DFT results

Crystal  Space group  System  Theory  Result
GeAsSe  Pnna  -  r2SCAN+D4  net magnetic moment μ 0.00 μ_B/atom
Sn₂₃Rh₃₆Zr  R3  -  r2SCAN  theoretical density 10.14 g cm⁻³; E_compound − E_competing phases 88 meV per atom; cohesive energy Ec 4.97 eV per atom; density of states at the Fermi level 0.28 per eV per atom
Ta₃NaN₅  Cmcm  compare: mixture  BEEF-vdW against the same mixture relaxed again  BEEF-vdW energy relative to the mixture of competing phases 45 meV per atom
Hf₂CN₄  P3̄m1  -  G0W0@r2SCAN  calculated Eg^QP (G₀W₀) 3.76 eV
tetragonal BiLaOS₂  -  -  optB86b-vdW  net magnetic moment μ 0.00 μ_B/atom
Pd2AgBi  Fm-3m  -  r2SCAN+rVV10  B0 129 GPa
In2V2O7  Fd-3m  -  HSE06  formation energy -2.07 eV per atom
Rh₃Sr₂Ge(0001)  R3̄m  -  r2SCAN  surface energy per unit area 0.96 J m⁻²